Simulation summary

| crystal | symmetry | system | theory | workfunction [eV] |
|---|---|---|---|---|
| CaYPt2 | P4/mmm | (110) surface, 12.2 Å film | HISS+SOC | 3.21 |